* pristine (0001) facet of Ru, ordered monolayer of the sulfonic acid C4H10O3S (R-SO3H → RSO3* + ½ H2, R = butyl): optB88-vdW on rev-vdW-DF2 geometries (remark: this kind of calculation missed its lab check) packing density with the lowest energy per molecule among 3.17, 3.97 and 4.54 4.54 molecules/nm²